GGA-PBEsol predicts that Li2SbNbO6 (space group R-3, rhombohedral) has an average electron effective mass of 0.73 mₑ.
r²SCAN predicts that TiHfSr3O7 (space group I4mm, tetragonal) (-2% isotropic strain within the (110) plane) has an average electron effective mass of 0.71 mₑ.